r2SCAN meta-GGA predicts that wurtzite-type GaN with beryllium substituted on 8.33% and titanium on 8.33% of the cation sites (fully relaxed, single Ga<sub>40</sub>Be<sub>4</sub>Ti<sub>4</sub>N<sub>48</sub> SQS) (remark: not checked against measurements) has a longitudinal acoustic velocity along c (open circuit) of 8.04 km/s. r2SCAN+rVV10 gives wurtzite Al<sub>0.75</sub>Sc<sub>0.25</sub>N with 4.17% La on the cation sublattice (fully relaxed, single Al<sub>34</sub>Sc<sub>12</sub>La<sub>2</sub>N<sub>48</sub> SQS) a longitudinal acoustic velocity along c (open circuit) of 8.97 km/s. DFT (PBEsol) predicts that wurtzite GaN with Y on 8.33% of the cation sites ((0001) film at -3% biaxial strain, one quasi-random Ga44Y4N48 cell) (remark: not checked against measurements) has a longitudinal acoustic velocity along c (open circuit) of 7.76 km/s. DFT (PBEsol) predicts that wurtzite Al<sub>0.67</sub>Sc<sub>0.33</sub>N with 2.08% B on the cation sublattice (fully relaxed, single Al<sub>31</sub>Sc<sub>16</sub>BN<sub>48</sub> SQS) has a longitudinal acoustic velocity along c (open circuit) of 8.52 km/s. r2SCAN meta-GGA predicts that wurtzite-structure AlN with an overall cation-site In fraction of 16.7% and the dopants filling adjacent cation layers along c in turn (variable-cell relaxation to zero stress, Al<sub>40</sub>In<sub>8</sub>N<sub>48</sub> supercell) has a longitudinal acoustic velocity along c (open circuit) of 9.68 km/s. DFT (PBEsol) predicts that wurtzite-type AlN with gallium substituted on 8.33% and lanthanum on 8.33% of the cation sites (fully relaxed, single Al<sub>40</sub>Ga<sub>4</sub>La<sub>4</sub>N<sub>48</sub> SQS) has a longitudinal acoustic velocity along c (open circuit) of 9.13 km/s. r2SCAN+rVV10 predicts that wurtzite AlN with O on 6.25% of the anion sites and compensating vacancies on 2.08% of the cation sites ((0001) film at 0% biaxial strain, Al47N45O3 cell) (remark: not checked against measurements) has a longitudinal acoustic velocity along c (open circuit) of 10.98 km/s. DFT (PBEsol) gives wurtzite Al0.75Sc0.25N with Zn on 2.08% of the cation sites and Hf on 2.08% of the cation sites (stress-free, one quasi-random Al34Sc12HfZnN48 cell) a longitudinal acoustic velocity along c (open circuit) of 8.63 km/s. HSE06 hybrid DFT predicts that wurtzite AlN with B on 2.08% of the cation sites (stress-free, one quasi-random Al47BN48 cell) has a longitudinal acoustic velocity along c (open circuit) of 11.20 km/s. DFT (PBEsol) predicts that wurtzite AlN with 8.33% La on the cation sublattice (fully relaxed, single Al<sub>44</sub>La<sub>4</sub>N<sub>48</sub> SQS) has a longitudinal acoustic velocity along c (open circuit) of 9.45 km/s. DFT-LDA predicts that wurtzite GaN with 41.7% In on the cation sublattice (fully relaxed, single Ga<sub>28</sub>In<sub>20</sub>N<sub>48</sub> SQS) (remark: not checked against measurements) has a longitudinal acoustic velocity along c (open circuit) of 7.00 km/s. DFT (PBEsol) predicts that wurtzite ZnO with Li on 4.17% of the cation sites and Sc on 4.17% of the cation sites (stress-free, one quasi-random Zn44Li2Sc2O48 cell) (remark: not checked against measurements) has a longitudinal acoustic velocity along c (open circuit) of 6.23 km/s.